Calculations on the neutral point defect O$_\text{i}$ in Cu$_{5}$ZnO$_{8}$ in F$\bar{4}$3m (28-atom supercell, referenced to the pure elements) with MACE-MPA-0 (machine-learned potential) yield an E$_{f}$ of 1.2 eV.
Calculations on the neutral point defect V$_\text{C}$ (next to 4 Hf and 2 Zr) in Hf$_{2}$Zr$_{2}$C$_{3}$ in P$\bar{1}$ (28-atom supercell, referenced to the pure elements) with MACE-MPA-0 (machine-learned potential) yield an E$_{f}$ of 2.1 eV.
Calculations on the neutral point defect V$_\text{Rh}$ (11-fold site) in Rh$_{3}$Ga$_{4}$ in R$\bar{3}$m (Rh-rich case, periodic cell with 28 atoms) with DFT-PBEsol yield an E$_{f}$ of 1.4 eV.
Calculations on the neutral point defect H$_\text{i}$ in Ta$_{6}$W$_{5}$Ru in Immm (24-atom supercell, referenced to the pure elements) with DFT-PBEsol (remark: doubtful: it relaxed to a cell whose proportions differ from the given one's by over 8%) yield an E$_{f}$ of 0.1 eV.
Calculations on the neutral point defect H$_\text{i}$ in HfPdCu in P4/nmm (24-atom supercell, referenced to the pure elements) with DFT-PBEsol yield an E$_{f}$ of 0.1 eV.
Calculations on the neutral point defect V$_\text{Co}$ in CoAl$_{3}$ in P$\bar{3}$m1 (Al-rich case, periodic cell with 36 atoms) with DFT-HSE06 (remark: doubtful: it includes the strain energy of another functional's geometry) yield an E$_{f}$ of 0.5 eV.
With DFT-PBEsol, we obtain for the neutral point defect Co$_\text{Sc}$ in Sc$_{2}$Co$_{3}$Si in P6$_{3}$/mmc (36-atom supercell, referenced to the pure elements) an E$_{f}$ of 1.9 eV.
With DFT-HSE06, we obtain for a neutral Sn vacancy (site 1 of 3) in La2Ag3CuSn4 in P-4m2 (30-atom cell, from the pure elements) (remark: doubtful: it includes the strain energy of another functional's geometry) an E$_{f}$ of 0.7 eV.
Calculations on the neutral point defect V$_\text{Al}$ in Hf$_{4}$AlC$_{2}$Se in P$\bar{6}$m2 (32-atom supercell, referenced to the pure elements) with DFT-HSE06 (remark: doubtful: it includes the strain energy of another functional's geometry) yield an E$_{f}$ of 3.1 eV.
With r²SCAN+SOC, we obtain for the neutral point defect V$_\text{Pt}$ (site 4 of 7) in Pt$_{7}$PdGe$_{2}$Si$_{6}$ in Pm (32-atom supercell, referenced to the pure elements) (remark: doubtful: it includes the strain energy of another functional's geometry) an E$_{f}$ of 2.0 eV.
Calculations on the neutral point defect V$_\text{B}$ in InAl$_{2}$BP$_{4}$ in R3m (32-atom supercell, referenced to the pure elements) with DFT-r2SCAN yield an E$_{f}$ of 1.2 eV.
With N12, we obtain for the neutral point defect Y$_\text{i}$ in YCuIn$_{5}$ in P4/mmm (28-atom supercell, referenced to the pure elements) (remark: doubtful: it includes the strain energy of another functional's geometry) an E$_{f}$ of -1.1 eV.
Calculations on the neutral point defect V$_\text{Hf}$ (11-fold site) in Hf$_{6}$CuAs$_{2}$ in P31m (27-atom supercell, referenced to the pure elements) with DFT-HSE06 (remark: doubtful: it includes the strain energy of another functional's geometry) yield an E$_{f}$ of 3.1 eV.
With r²SCAN+rVV10, we obtain for the neutral point defect Pd$_\text{Au}$ (site 1 of 2) in MnPd$_{12}$Au$_{3}$ in P4/mmm (32-atom supercell, referenced to the pure elements) (remark: doubtful: it includes the strain energy of another functional's geometry) an E$_{f}$ of 0.3 eV.
Calculations on the neutral point defect V$_\text{La}$ in MgLaPtGe$_{2}$ in I$\bar{4}$m2 (25-atom supercell, referenced to the pure elements) with vdW-DF3-opt2 (remark: doubtful: it includes the strain energy of another functional's geometry) yield an E$_{f}$ of 4.3 eV.
Calculations on the neutral point defect C$_\text{Ge}$ (1-fold site) in ordered Ge$_{0.75}$Si$_{0.25}$C in Pm (32-atom supercell, referenced to the pure elements) with DFT-r2SCAN yield an E$_{f}$ of 0.9 eV.